Computed values

monoclinic Hf2TiC2 (hafnium titanium carbide) (space group C2/m), (001)-oriented surface, 11.7 Å film / HSE06 hybrid DFT / work function 2.68 eV
tetragonal cadmium carbodiimide (space group I-42d), (110)-oriented surface, 6.9 Å film / HSE06 hybrid DFT / calculated smallest direct gap 4.286 eV
Ta4InSe4S4 (space group F-43m), (001) surface, 10.4 Å film / HSE06 hybrid DFT / work function 4.70 eV
NbTi2SiC4 (space group P3m1) / GGA-PBEsol (remark: without LO-TO splitting) / highest zone-center phonon 698 cm⁻¹
rhombohedral Hf4NbCN4 (space group R3m), neutral N vacancy (VN) (site 2 of 4), 30-atom cell / GGA-PBEsol (remark: doubtful: it relaxed to a cell whose proportions differ from the given one's by over 8%) / density of states within about 0.4 eV of the Fermi level 0.324 states/eV per atom
TiVAl2 (space group P4/mmm), (110) surface, 9.6 Å film / DFT-LDA / density of states within about 0.2 eV of the Fermi level 0.829 states/eV per atom
tetragonal intermetallic Pt2PdAl (space group P4/mbm), substitutional Zn on the Al site (ZnAl), 1 in 8 / r2SCAN meta-GGA / lattice constant a 5.336 Å / lattice constant c 4.159 Å / mean distance from the doped site to its 8 nearest neighbours 2.616 Å / change in volume per atom 0.050 %
monoclinic Cu2SiS3, substitutional Sb on the Si site (SbSi), 1 in 6 / r²SCAN+D4 (remark: doubtful: it includes the strain energy of another functional's geometry) / substitution energy 2.18 eV
tetragonal manganese mononitride (space group I4/m), (110)-oriented surface, 5.3 Å film / HSE06 hybrid DFT (remark: doubtful: it includes the strain energy of another functional's geometry) / surface energy 0.77 J/m²
tetragonal intermetallic BaCaPt (space group P4/nmm), (100)-oriented surface, 7.1 Å film / GGA-PBEsol / work function 2.63 eV
trigonal MnNiSe2 (manganese nickel selenide) (space group P-3m1), (10-10)-oriented surface, 9.4 Å film / r2SCAN meta-GGA / density of states within about 0.2 eV of the Fermi level 0.675 states/eV per atom / spin polarisation near the Fermi level -8.25 % / largest spin moment on one atom 4.530 μB
monoclinic Ga2B3P5 (space group Cm) / PET-OMat-S (machine-learned potential) / bulk modulus 114 GPa
cubic intermetallic Rh7Ga (space group Fm-3m), substitutional Sn on the Ga site (SnGa), 1 in 4 / rev-vdW-DF2 / density of states within about 0.4 eV of the Fermi level 1.074 states/eV per atom
ZrTi2NiSi4 (space group Pm), Hf substituting for Zr, 1 in 4 / GGA-PBEsol / density of states within about 0.4 eV of the Fermi level 0.585 states/eV per atom
ScNiSi3 (space group Cmmm) / HSE06 hybrid DFT / density of states within about 0.4 eV of the Fermi level 0.199 states/eV per atom
monoclinic BaWN3 (barium tungsten nitride) (space group C2/m), substitutional P on the N site (PN) (next to 1 N), 1 in 18 / r2SCAN meta-GGA / mean distance from the doped site to its nearest neighbour 1.725 Å / change in volume per atom 1.542 %
Hf6CN2 (space group P-31m), neutral H interstitial, 27-atom cell / r2SCAN meta-GGA / largest shift of a host atom 0.030 Å
intermetallic SrSc4Zn5, (110) slab, about 7 Å thick (on the ordered crystal's own axes) / vdW-DF3-opt1 / work function 3.71 eV
triclinic Hf3Te (hafnium telluride) (space group P1), neutral Hf vacancy (VHf) (next to 10 Hf and 3 Te), 32-atom cell / r2SCAN meta-GGA / density of states within about 0.4 eV of the Fermi level 0.663 states/eV per atom
cubic intermetallic Pd8Al15Co (space group F-43m) / optB86b-vdW / density of states within about 0.4 eV of the Fermi level 0.473 states/eV per atom / spin polarisation near the Fermi level -15.49 % / largest spin moment on one atom 1.109 μB
trigonal In5AlN6 (indium aluminum nitride) (space group P3m1), neutral In vacancy (VIn) (site 4 of 5), 36-atom cell / r2SCAN meta-GGA / mean outward shift of the defect site's first shell of neighbours 0.205 Å / largest shift of a host atom 0.225 Å
intermetallic VRh2, (100) slab, about 10 Å thick, with Cu for the outermost Rh / AM05 / work function 4.32 eV
LiNbO3-type ZnTiO3 (space group R3c), Mn substituting for Ti, 1 in 8 / GGA-PBEsol / substitution energy 4.39 eV
monoclinic Sc3SbSe2 (space group C2/c) / MACE-MPA-0 (machine-learned potential) / formation energy -1.37 eV per atom
monoclinic Ta2NbW3C6 (tantalum niobium tungsten carbide) (space group Cm) / AM05 / density of states within about 0.4 eV of the Fermi level 0.515 states/eV per atom
monoclinic dimagnesium tricarbide (space group C2/m), (100)-oriented surface, 14.0 Å film / N12-SX / ionization energy 4.24 eV
tetragonal MgNi2P2 (magnesium nickel phosphide) (space group I4/mmm) / MACE-MPA-0 (machine-learned potential) / elastic constant C44 21.56 GPa / Poisson's ratio (Hill average) 0.391 / longitudinal speed of sound in a polycrystal 5.769 km/s / transverse speed of sound in a polycrystal 2.443 km/s / elastic Debye temperature 346.5 K
trigonal Pd2TeSe6 (space group P-31m), (0001)-oriented surface, 4.8 Å film / r2SCAN meta-GGA / electron affinity 4.96 eV
rhombohedral KTlI2 (potassium thallium iodide) (space group R-3m), (11-20)-oriented surface, 7.4 Å film / HSE06 hybrid DFT / electron affinity 2.28 eV
rhombohedral Cs4RbCuSb2 (cesium rubidium copper antimonide) (space group R-3m) / GGA-PBEsol / volume 42.1 Å³ per atom
orthorhombic MgSn2O3 (magnesium tin oxide) (space group Pmmn), two-dimensional crystal, 2 layers / MGGAC / electron affinity 3.09 eV
HfTaS2Se2, substitutional Ti on the Hf site (TiHf) in a sheet, 1 in 6 / r2SCAN meta-GGA (remark: doubtful) / work function 5.04 eV